{"compound": "TaNb5", "space_group": "P2/m", "method": "LDA", "average nearest-neighbor distance at the 8-coordinate Nb site [Å]": 2.813}
{"compound": "thiospinel Co3S4", "system": "(110) in-plane biaxial strain of +0.75%", "method": "PET-MAD-S 1.6 (machine-learned potential)", "ΔE vs. the undeformed cell [meV per atom]": 1.089, "mean in-plane stress σ∥ (positive = tensile) [GPa]": 1.532}